First-principles data

| crystal | space group | case | theory | remark | result |
|---|---|---|---|---|---|
| electron-impact ion-pair formation of N⁺ and S⁻ from gas-phase NS | - | - | r2SCAN-D4//ωB97X-D3(BJ) | not checked against measurements | 0 K thermochemical limit for the reaction 17.49 eV |
| (0001) face of bare cobalt | - | ordered monolayer of the phosphonic acid C11H25O3P (R-PO(OH)2 → RPO3H* + ½ H2, R = undecyl), 3.81 molecules per nm², 1 per cell | rev-vdW-DF2 | - | number of gauche defects in the chains 0 per cell; average number of bonds between adsorbate and surface, Nb 3 per molecule; avg. bond length, adsorbate O to substrate Co 2.12 Å |
| NbCp adsorbed on Si-terminated NbSi2(10-12) | - | - | rev-vdW-DF2 | this method missed its lab check | formation energy (reference species: Nb(s), CH4(g), H2(g)) 3.27 eV |
| gas-phase reaction SiI3CH2CHCH2 → CH2CHCH2I + SiI2 | - | - | rev-vdW-DF2//PBE0-D3(BJ) | not checked against measurements | enthalpy of reaction at 298 K 229.3 kJ/mol |
| gas-phase reaction Si(OCH3)3(CH2CH2CH3) + Si(NH2)4 → Si(NH2)3(NHSi(OCH3)2(CH2CH2CH3)) + CH3OH | - | second reactant: a molecular model of an amino group; surface modeled: silicon nitride | transition-state theory with Eckart tunneling on PBE0-D3(BJ)//ωB97X-D3(BJ) | not checked against measurements | log₁₀ of the rate coefficient in cm³ molecule⁻¹ s⁻¹ at 100 °C in the high-pressure limit -30.4; log₁₀ of the rate coefficient in cm³ molecule⁻¹ s⁻¹ at 200 °C in the high-pressure limit -27.5; log₁₀ of the rate coefficient in cm³ molecule⁻¹ s⁻¹ at 300 °C in the high-pressure limit -25.6; log₁₀ of the rate coefficient in cm³ molecule⁻¹ s⁻¹ at 400 °C in the high-pressure limit -24.2 |
| gaseous SnH2(NMe2)2 | - | name: bis(dimethylamido)dihydridotin | B2GP-PLYP-D3(BJ)//ωB97X-D3(BJ) | not checked against measurements | vertical ionization potential 7.89 eV; adiabatic ionisation potential (AIP) 7.19 eV |
| bare Mo(110) versus bare amorphous Al2O3 | - | initial uptake of MoCl5 after the inhibitor aniline (100 Pa; a full layer wherever it stays), precursor at 10 Pa | transition-state theory on optB88-vdW//r2SCAN+rVV10 (no better than guessing on published processes) | r2SCAN+rVV10 missed its lab check on sticking probabilities; first steps on ideal surfaces, not a film's selectivity; one patch of a glass that a learned potential made; this approach missed its lab check on selectivity; uptake on bare Al2O3 may be too high | log10 of the uptake rate on Mo(110) over that on bare Al2O3 (250 °C) 0.0; log10 of the uptake rate on Mo(110) over that on bare Al2O3 (550 °C) -1.7 |
| a-GaZnO (Ga:Zn = 1:2) | - | Ga atom (bonded to 4 O; 3.93 Å from the defect) at an O vacancy holding two H (charge 0; as two H on metals; the missing O was bonded to 2 Ga and 1 Zn; nearest metals Ga at 1.8 Å, Zn at 2.0 Å, Zn at 2.5 Å, Zn at 2.6 Å and Zn at 3.5 Å) | r²SCAN | such values missed their lab check; a learned potential made the glass; includes a lasting rearrangement of the glass | ⁷¹Ga C_Q 14.4 MHz; EFG asymmetry parameter η 0.20 |
| reaction ScBr* → Sc* + Br* on Al/Sc-terminated Al3Sc(111) precovered with 12.1 N per nm² | - | 1.16 nm² cell | RPBE//rev-vdW-DF2 | this method puts whole depositions too far uphill; the surface itself rearranges; the layer rearranges into a higher form than its reference, and a lower one may exist; the layer rearranges into a lower form than its reference; an adsorbed state may be short-lived; the layer has a lower arrangement that the search missed; may include a further rebuilding of the surface | reaction energy at infinite separation of the adsorbed species 0.20 eV |
| amorphous In-Ga-Zn oxide (In:Ga:Zn = 5:1:6) | - | Zn atom (bonded to 4 O; 3.90 Å from the defect) at interstitial H (charge -1; as H on metal; nearest metals Zn at 1.7 Å, In at 2.0 Å, In at 2.8 Å, In at 3.0 Å and Zn at 3.1 Å) | r²SCAN | not checked against measurements; a learned potential made the glass; usually not the lowest form at this charge; without the cell's charged background, about 0.2 eV higher per unit of positive charge; with the core hole its sign may differ | initial-state ΔBE(Zn 1s) vs. the Zn mean in the defect-free film -0.21 eV; Zn 1s BE shift (initial state only, same atom, defective minus pristine) -0.04 eV |
| 4H-SiC | - | C-site Co, 4H polytype, quasi-cubic (k) C site, charge +1, Co relaxed off the site, like an interstitial beside a vacancy, no free-carrier scattering, 1e20 defects/cm³, averaged over directions | r2SCAN + T-matrix and Boltzmann transport | this method missed its lab check on dopants that give free carriers; the defect's scattering is probably a little low | κL reduction at room temperature 69 %; thermal resistivity increment ΔW (300 K) 5.1 m K/kW |
| normal-density amorphous SiO2 generated by bond switching | - | reaction Si-O + NH3 → Si-NH2 + H-O of one molecule with one Si-O bond, at one 1.64 Å bond picked for a low product, with the attacked Si bonded to 4 O, and the leaving O to 2 Si at an angle of 143° to the bond | r2SCAN+rVV10 | the glass is a bond-switching model | zero-point shift in the energy of the molecular precursor state at the bond (free gas and empty glass as reference) 0.05 eV; zero-point energy correction to the reaction energy (relative to the free gas and the empty glass) 0.10 eV |
| coincidence interface of Cu(111) with O-terminated α-Al2O3(0001) | - | matched at 13:4 surface cells, rotated by 13.9°, Al2O3 strained by -4.2% and -4.2% | r²SCAN | an idealized interface; the partner is strained, as a thick film wouldn't be | lowest formation energy of an interfacial Cu vacancy (against bulk Cu) 0.09 eV; lowest formation energy of an interfacial Cu interstitial (against bulk Cu) 0.33 eV |
| wurtzite-type Al0.67Sc0.33N with gallium substituted on 16.7% of the cation sites | - | (0001) film at +2% biaxial strain, one quasi-random Al24Sc16Ga8N48 cell | r2SCAN+rVV10 | not checked against measurements | longitudinal acoustic velocity along c (open circuit) 8.03 km/s |
| InGaZnO4 in a low-density amorphous state at 5.24 g/cm³ | - | O atom (bonded to 1 In, 1 Ga and 1 Zn; 3.18 Å from the defect) at an O vacancy holding one H (charge +1; as H on metal; the missing O was bonded to 2 In and 1 Ga; nearest metals Ga at 1.8 Å, In at 2.3 Å, In at 2.4 Å, Ga at 3.3 Å and In at 3.4 Å) | HSE06 on r2SCAN geometries | such values missed their lab check; a learned potential made the glass | ¹⁷O C_Q 5.27 MHz |
| amorphous mixed oxide of indium, gallium and zinc in the atomic proportions 1:1:4 | - | In atom (bonded to 4 O and 1 H; to 5 O without the defect; 1.83 Å from the defect) at interstitial H (charge -1; as H on metal; nearest metals Zn at 1.7 Å, In at 1.8 Å, Zn at 2.6 Å, Ga at 3.2 Å and Zn at 3.2 Å) | LAK on r2SCAN geometries | such values missed their lab check, which had only other elements; a learned potential made the glass; usually not the lowest form at this charge | nuclear quadrupole interaction constant C_Q(¹¹⁵In) -363 MHz |
| amorphous mixed oxide of indium, gallium and zinc in the atomic proportions 2:3:1 | - | O vacancy (charge +1; the missing O was bonded to 1 In and 2 Ga; nearest metals Ga at 1.7 Å, In at 2.1 Å, Ga at 2.3 Å, Ga at 3.2 Å and Ga at 3.7 Å) | HSE | not checked against measurements; a learned potential made the glass | relative energy E_rel (zero at the mean of the two neighboring charge states, positive for a never-stable form) 0.66 eV |
| decomposition of adsorbed acetylacetonate to CH3C(O)CHC(CH2)O* and H* over Pt(111) | - | acac: acetylacetonate | harmonic transition-state theory on r2SCAN+rVV10//rev-vdW-DF2 | the same calculation in rev-vdW-DF2 missed its lab check on barriers | 200 °C forward rate constant, log10(k/s⁻¹) 7.8; 300 °C forward rate constant, log10(k/s⁻¹) 8.8; 400 °C forward rate constant, log10(k/s⁻¹) 9.5; lg(k_rev/s⁻¹) at 300 °C, site-normalised, unit coverages 3.6 |
| Pca2₁ HfO2 with 3.12% Ca on cation sites, compensated by vacancies on 1.56% of O sites | - | (111) film at 0% biaxial strain, one quasi-random Hf31CaO63 cell | r2SCAN+rVV10 | not checked against measurements | a lattice parameter 5.235 Å; unit-cell dimension along the b axis 5.025 Å; unit-cell edge c 5.063 Å |
| the reaction 3 IrCp(CO)2(g) + 5 SiH3CH3(g) → Ir3Si5(s) + 3 CpH(g) + 5/2 C2H4(g) + 6 CO(g) + 17/2 H2(g) | - | - | r2SCAN+rVV10//rev-vdW-DF2 | this method missed its lab check, putting depositions too far uphill | electronic energy of reaction 2.94 eV; reaction free energy ΔG(T = 200 °C, pi = 1 bar for each gas) -4.81 eV; reaction free energy ΔG(T = 300 °C, pi = 1 bar for each gas) -6.24 eV; reaction free energy ΔG(T = 400 °C, pi = 1 bar for each gas) -7.66 eV |
| attack of two HF molecules in water that cleaves the Mo–O bond of MoO2(OH)-OMoO2OH (a molecular model of MoO3) | - | 3 further explicit waters, etchant at 1 mol/L, its parts already together, a path on which the metal first binds the new group | ωB97M-V/SMD//B3LYP-D4 | this method missed its lab check; includes the metal's uptake of water; the metal may hold too few waters; forms with a further bridge, which can be much lower, were left out | electronic complexation energy (reactant complex minus separated reactants) -53.4 kJ/mol; electronic energy change from the separated reactants to the first transition state (forming the Mo-F bond) -33.6 kJ/mol; electronic energy of intermediate I1 (bond retained, non-aqua ligand newly attached to the metal) measured from the separated-reactant limit -78.2 kJ/mol; electronic energy of the second transition state relative to the separated reactants (Mo-F forms and H transfer) -70.7 kJ/mol; electronic energy of the second reaction intermediate referenced to the free reactants (before bond cleavage, metal bearing a new non-water ligand) -106.8 kJ/mol; ΔE(TS3, H transfer) relative to isolated reactants -87.0 kJ/mol |
| gas-phase dissociative electron attachment e⁻ + GaMe(NH3) → Ga(NH3)⁻ (as loosely held pieces) + CH3 | - | - | r2SCAN-D4//ωB97X-D3(BJ) | not checked against measurements | 0 K thermochemical limit for the reaction 2.20 eV |
| Si0.5Ge0.5(100)-(2×1):H with one H per dimer atom | - | Cl atom (in Cl2HMoO; bonded to Mo; one of 2 alike) of reacted MoO2Cl2 (split into Cl2HMoO (with H from the slab, on Ge) and O (on Si)), coverage 0.82 per nm² | PBEsol ΔSCF on r2SCAN+rVV10 geometries | its lab check passed, but had no case like this; one random arrangement of the alloy; other products may be lower; less sure, as electrons probably drifted into a level that the hole pulls down | binding energy Eb of the chlorine 2p3/2 level with respect to the vacuum level of the surface without adsorbates (calibrated to one measured line) 203.84 eV |
| zinc-blende InSb | F-43m | Sb-site O, in the growth that favours it most, with chemical potentials relative to the elements of -3.19 eV for O and -0.41 eV for Sb | r2SCAN+rVV10 with HSE06 band edges | an unsure finite-size correction; not checked against measurements | formation energy at the VBM for charge state -1 2.86 eV |